First-principles data

At the DFT-r2SCAN level, MnAgAu4 (space group P4/mmm, No. 123) shows a formation energy of -0.16 eV/atom.
At the DFT-HSE06 level, La4Si3 (space group I-43d, No. 220) shows a calculated band gap of 0.00 eV.